DFT results

Within DFT-r2SCAN, Pb2PoTe [R-3m] (carriers: holes, per-atom: 0.1) is found to have a superconducting Tc at 0.1 holes/atom (r2SCAN) of 3.2 K, a superconducting critical temperature Tc at a hole doping of 0.1 per atom (anisotropic theory, r2SCAN) of 3.7 K, a λ (r2SCAN, 0.1 holes/atom) of 0.80 and a r2SCAN logarithmically averaged phonon energy ħω_log at a doping of 0.1 holes per atom of 5.9 meV. Ca2Sb2Te5 [P-3m1] (carriers: holes, per-atom: 0.1) was studied in DFT-r2SCAN, where its superconducting Tc at 0.1 holes/atom (r2SCAN) equals 0.8 K, its superconducting critical temperature Tc at a hole doping of 0.1 per atom (anisotropic theory, r2SCAN) equals 0.9 K, its λ (r2SCAN, 0.1 holes/atom) equals 0.50 and its r2SCAN logarithmically averaged phonon energy ħω_log at a doping of 0.1 holes per atom equals 6.9 meV.